Computed values

Formula	Space group	System	Method	Remark	Result
CdHg₄SeTe₄	Imm2	(010) facet, 9.1-Å-thick slab	HISS	-	theoretical smallest direct gap 1.537 eV
GaAlNP	P3m1	(11-20) surface, 3.5 Å film	HSE06+D3(BJ)	-	theoretical smallest direct gap 3.551 eV
AuGaS2	R-3m	(11-20) surface, 5.4 Å film	r2SCAN+D3(BJ)	doubtful: the cell's symmetry or starting geometry may have kept it from a lower structure	theoretical smallest direct gap 1.732 eV
Lu2S2Te	Immm	-	HISS	-	theoretical smallest direct gap 3.230 eV; hole mass (harmonic mean over directions) 0.332 m_e
Lu₂Te₃ (lutetium(III) telluride)	Fddd	(001) facet, 12.6-Å-thick slab	HSE06	-	theoretical smallest direct gap 1.852 eV
Cd2In2O5	R3m	(11-20) surface, 3.5 Å film	vdW-DF2	-	theoretical smallest direct gap 0.788 eV
Cs₂UO₄ (cesium uranate)	I4/mmm	(100) facet, 10.9-Å-thick slab	HSEsol	-	theoretical smallest direct gap 3.096 eV
lithium calcium bromide Li₂CaBr₄	C2/m	(110) facet, 8.1-Å-thick slab	HISS	-	theoretical smallest direct gap 6.156 eV